formula; symmetry; theory; theoretical least direct gap by G0W0 with spin-orbit coupling [eV]; theoretical excess of the least direct gap over the band gap by G0W0 with spin-orbit coupling [eV]
Ag2 Cl4 Hf1 I2; P2/c; G0W0 from r²SCAN (with r²SCAN's spin-orbit coupling added); 3.45; 0.12
Bi1 Cs1 Mg1; Pnma; G0W0 from r²SCAN (with r²SCAN's spin-orbit coupling added); 0.43; 0.00